Calculated properties

compound, space group, case, functional, result
ordered PbSe0.8Te0.2, R-3m, -, LDA (VWN), calculated smallest direct gap 0.368 eV
magnesium gallium tin arsenide MgGa2SnAs4, I-42m, -, HSE, enthalpy of formation -0.4 eV per atom
ordered Li3As0.5P0.5, P-6m2, -, HSE, calculated band gap 1.2 eV
CuAlI4, I-4, -, HSE, calculated band gap 4.0 eV
Mg6GeO8, Fm-3m, under 6 GPa pressure, G0W0+BSE, n(589 nm) with excitonic effects 1.732
Ta2MoPd, Fm-3m, on the lattice of Hf2MoPd, OFR2, average DOS within approximately ±0.2 eV of the Fermi level 1.081 states/eV per atom; mean magnitude of the group velocity on the Fermi surface 3.339 10⁵ m/s
In2Se5S, P1, -, HSE06+D3(BJ), K_0 25 GPa
Ba2Sr2P2O, I4/mmm, (001)-plane biaxial strain: +1%, HSE, calculated band gap 1.3 eV